Calculated properties

Ga2LaNi4Y2 in C2/m by r²SCAN => electric field gradient Vzz at La -8.87 ×10²¹ V/m², EFG asymmetry parameter η at the La site 0.31, abs(CQ) for La 44.2 MHz, highest zero-field quadrupole resonance frequency of the La nuclei 9.38 MHz, electric field gradient Vzz at Y 5.07 ×10²¹ V/m², EFG asymmetry parameter η at the Y site 0.55
Y2CuZn16 in R3m by r²SCAN => electric field gradient Vzz at Cu -1.64 ×10²¹ V/m², EFG asymmetry parameter η at the Cu site 0.00, abs(CQ) for Cu 8.73 MHz, highest zero-field quadrupole resonance frequency of the Cu nuclei 4.36 MHz
AlCaRh2 in P4/mmm by r²SCAN => electric field gradient Vzz at Al -0.72 ×10²¹ V/m², EFG asymmetry parameter η at the Al site 0.00, abs(CQ) for Al 2.55 MHz, highest zero-field quadrupole resonance frequency of the Al nuclei 0.766 MHz
Rh4RuSc5 in P4/mmm by r²SCAN => electric field gradient Vzz at Ru 3.27 ×10²¹ V/m², EFG asymmetry parameter η at the Ru site 0.00, abs(CQ) for Ru 36.3 MHz, highest zero-field quadrupole resonance frequency of the Ru nuclei 10.9 MHz
La4S2SeSn in P2/m by r²SCAN+rVV10 => electric field gradient Vzz at Sn 0.97 ×10²¹ V/m², EFG asymmetry parameter η at the Sn site 0.49, electric field gradient Vzz at Se -2.91 ×10²¹ V/m², EFG asymmetry parameter η at the Se site 0.62
VCrC in Fdd2 by r²SCAN => electric field gradient Vzz at V -4.48 ×10²¹ V/m², EFG asymmetry parameter η at the V site 0.53, abs(CQ) for V 5.64 MHz, highest zero-field quadrupole resonance frequency of the V nuclei 1.17 MHz, electric field gradient Vzz at Cr -3.54 ×10²¹ V/m², EFG asymmetry parameter η at the Cr site 0.94
F2I4Rb2Ti in C2/m by r²SCAN+rVV10 => electric field gradient Vzz at Rb -1.82 ×10²¹ V/m², EFG asymmetry parameter η at the Rb site 0.42, abs(CQ) for Rb 5.88 MHz, highest zero-field quadrupole resonance frequency of the Rb nuclei 3.02 MHz, electric field gradient Vzz at Ti -13.0 ×10²¹ V/m², EFG asymmetry parameter η at the Ti site 0.01
Cs3Cu2F7 in I4/mmm by r²SCAN+U => electric field gradient Vzz at Cu 28.3 ×10²¹ V/m², EFG asymmetry parameter η at the Cu site 0.00, abs(CQ) for Cu 151 MHz, highest zero-field quadrupole resonance frequency of the Cu nuclei 75.4 MHz
SrAg2SiS4 in I222 by r²SCAN => electric field gradient Vzz at Ag 11.9 ×10²¹ V/m², EFG asymmetry parameter η at the Ag site 0.95, electric field gradient Vzz at Sr -3.40 ×10²¹ V/m², EFG asymmetry parameter η at the Sr site 0.14, abs(CQ) for Sr 25.1 MHz, highest zero-field quadrupole resonance frequency of the Sr nuclei 4.18 MHz
AsCa2SbZn in P21/m by r²SCAN+rVV10 => electric field gradient Vzz at Zn 11.6 ×10²¹ V/m², EFG asymmetry parameter η at the Zn site 0.45, abs(CQ) for Zn 34.1 MHz, highest zero-field quadrupole resonance frequency of the Zn nuclei 9.87 MHz, electric field gradient Vzz at Sb -4.58 ×10²¹ V/m², EFG asymmetry parameter η at the Sb site 0.99
BiNbO6Zr in P-31c by r²SCAN => electric field gradient Vzz at O 3.60 ×10²¹ V/m², EFG asymmetry parameter η at the O site 0.05, abs(CQ) for O 2.23 MHz, highest zero-field quadrupole resonance frequency of the O nuclei 0.668 MHz
LiN2U in I41/amd by r²SCAN => electric field gradient Vzz at Li 0.24 ×10²¹ V/m², EFG asymmetry parameter η at the Li site 0.00, abs(CQ) for Li 0.232 MHz, highest zero-field quadrupole resonance frequency of the Li nuclei 0.116 MHz, electric field gradient Vzz at N -1.83 ×10²¹ V/m², EFG asymmetry parameter η at the N site 0.64